Calculated properties

| Compound | Symmetry | System | Method | Minimum optical phonon frequency ω<sub>min</sub> at the Γ point (imaginary modes negative) [cm-1] |
|---|---|---|---|---|
| Ti3Pt2CoAl3 | P-62m | - | HISS | 106.9 |
| PdAl2 | Fm-3m | +6.75% shear strain between [110] and [001] | PET-MAD-S 1.6 (machine-learned potential) | 226.6 |